At the r²SCAN level, monoclinic Mg2AsPO7 (#8) shows a hole eff. mass (b direction) of 2.5 mₑ, a hole effective mass perpendicular to the ab plane of 2.7 mₑ and an effective mass of holes in the a direction of 15 mₑ.
At the r²SCAN level, rhombohedral Ra2SrPoO6 (#148) shows an ab-plane hole mass of 4.3 mₑ and a hole effective mass along [001] of 3.8 mₑ.
At the r2SCAN+rVV10 level, orthorhombic RbK2Sn2Cl7 (#44) shows an effective mass of holes in the a direction of 0.31 mₑ and a hole effective mass along [001] of 1.4 mₑ.
At the r2SCAN+rVV10 level, C10H10F2O4S2 (P-1) shows a hole effective mass m_h* at 2° from [100] of 5.5 mₑ.
According to r²SCAN, orthorhombic SrCuV2O7 (#62) has a hole eff. mass (b direction) of 15 mₑ and a hole effective mass along [001] of 28 mₑ.
At the r2SCAN+rVV10 level, trigonal Zr3SeCl7 (#156) shows an ab-plane hole mass of 6.8 mₑ and a hole effective mass along [001] of 18 mₑ.
According to r²SCAN, tetragonal PmAgCr2O8 (#119) has an ab-plane hole mass of 4.6 mₑ and a hole effective mass along [001] of 5.5 mₑ.
At the r2SCAN+rVV10 level, TlAsO2 (Cc) shows a hole effective mass at 29° from the normal to the ab plane of 2.4 mₑ, a hole mass m_h at 11 degrees from [10−1] of 3.2 mₑ and a hole eff. mass (b direction) of 3.3 mₑ.